Computed values

a parallel bilayer of H-WTe2 midway between AbA BcB and AbA CaC stacking, sites lettered from the bottom, anions in capitals by optB86b-vdW (remark: not checked against measurements; sensitive to the choice of valence shells) → energy relative to AbA BcB stacking 21.11 meV per unit cell, interlayer spacing between the facing atomic planes 3.615 Å
a bilayer of H-WSTe (Te-W-S from the bottom) on H-WSTe (S-W-Te from the bottom) in AbA AbA stacking, sites lettered from the bottom, anions in capitals by rev-vdW-DF2 (remark: not checked against measurements; sensitive to the choice of valence shells) → energy relative to AbA BcB stacking 67.57 meV per unit cell, interlayer spacing between the facing atomic planes 4.169 Å
WSSe bilayer (SeWS/SWSe from the bottom) with AbA AbA registry, εxx = εyy = -2%, atomic planes listed from the bottom, A/B/C for anions and a/b/c for cations by DFT (LDA) (remark: not checked against measurements) → energy relative to AbA BcB stacking 65.11 meV per unit cell, interlayer spacing between the facing atomic planes 3.663 Å
a bilayer of H-MoSeTe (Se-Mo-Te from the bottom) midway between AbA BcB and AbA CaC stacking, sites lettered from the bottom, anions in capitals by rev-vdW-DF2 (remark: not checked against measurements; sensitive to the choice of valence shells) → energy relative to AbA BcB stacking 24.24 meV per unit cell, interlayer spacing between the facing atomic planes 3.412 Å
MoSSe bilayer (SMoSe/SeMoS from the bottom) with AbA AbA registry, εxx = εyy = +4%, atomic planes listed from the bottom, A/B/C for anions and a/b/c for cations by r²SCAN+rVV10 (remark: not checked against measurements) → energy relative to AbA BcB stacking 75.27 meV per unit cell, interlayer spacing between the facing atomic planes 3.880 Å